| Crystal | Space group | System | Method | Result |
|---|---|---|---|---|
| Pt4Pd5 | I4/mmm, No. 139 | - | r2SCAN | lattice constant a 9.982 Å; lattice constant c 2.759 Å; density 15.86 g/cm³; mean distance to the nearest neighbour 2.718 Å; shortest distance from Pd to its first shell of neighbours 2.718 Å; longest distance from Pd to its first shell of neighbours 2.759 Å |
| Co2MnGa | P4/mmm, No. 123 | P4/mmm order with 67% unlike pairs | PBEsol+DMFT | largest lasting moment of a d shell in the paramagnet 3.400 μB; largest instantaneous moment of a d shell 3.589 μB |